Calculated properties

We ran DFT-LDA on TaWReAsP2 in Cm and found that its mean atomic volume is 14.7 Å³ per atom.